Computed values

With r2SCAN, we obtain for Ti₃Nb₃Ge₂Si [P6̄2m] a mean atomic volume of 16.2 Å³/atom.
Calculations on CrGeNbO₆ [P4₂nm] with r²SCAN+U yield a ⟨μ_spin(Cr)⟩ including induced moments of 3 μB.
With r2SCAN, we obtain for La₂ZnScSe₅ [Cmc2₁] a mean atomic volume of 24.5 Å³/atom.
Calculations on CsYP₂Se₅S₂ [C2] with r²SCAN+rVV10 shifted to the HSE06 gap yield a refractive index extrapolated to infinite wavelength of 2.31, a clamped-ion dielectric permittivity ε(∞) of 5.35, a RI at 589 nm of 2.48, a long-wavelength birefringence of 0.110, an optical birefringence at 589 nm of 0.193 and a direct absorption onset at α = 1 μm⁻¹ of 2.67 eV.
Calculations on Ba₂FeInO₅ [Cmc2₁] with r²SCAN+U yield a mean Bader atomic volume of barium of 22.8 Å3, a mean Bader atomic volume of iron of 9.7 Å3, a mean Bader atomic volume of indium of 12.6 Å3 and a mean Bader atomic volume of oxygen of 15.1 Å3.
With r2SCAN, we obtain for Ca₃Au₄Ga₄ [Immm] an imaginary part of the dielectric constant due to interband transitions at 3 eV of 3.9 and an imaginary part of the dielectric constant due to interband transitions at 5 eV of 6.5.
Calculations on Ba2NpHfO6 [C2/m] with r²SCAN+U yield an energy above hull (E_hull) of 14 meV atom⁻¹ and a mass density of 8.24 g/cm^3.
With r2SCAN, we obtain for Ti₄Au₃Al₂ [C2/m] a mean Bader atomic volume of titanium of 12.2 Å3, a mean Bader atomic volume of gold of 25.9 Å3 and a mean Bader atomic volume of aluminum of 11.2 Å3.